NaMoO2 (R-3m), -1.2% biaxial strain in the (0001) plane / GGA-PBEsol / strain normal to the (0001) plane: 0.690 %
rhombohedral SnSb2Se2Te2 (R-3m), (0001) in-plane biaxial strain of -1.6% / r²SCAN / strain normal to the (0001) plane: 2.124 %
rhombohedral CuAuLi4Sb2 (R3m), (0001) in-plane biaxial strain of +3% / GGA-PBEsol / strain normal to the (0001) plane: -0.805 %
trigonal ordered Ta0.375Nb0.625N (P3m1), (0001) in-plane biaxial strain of +3% / r²SCAN / strain normal to the (0001) plane: -0.938 %
trigonal Sn2ZnNi (P-3m1), (0001) in-plane biaxial strain of -2% / GGA-PBE / strain normal to the (0001) plane: 1.369 %
hexagonal ScY (P-6m2), (0001) in-plane biaxial strain of -1.2% / GGA-PBEsol / strain normal to the (0001) plane: 0.710 %
Ca2SiCO6 (R32), +1.2% biaxial strain in the (0001) plane / GGA-PBE / strain normal to the (0001) plane: -1.321 %
rhombohedral Al2YLaO6 (R32), (0001) in-plane biaxial strain of +2% / GGA-PBE / strain normal to the (0001) plane: -0.905 %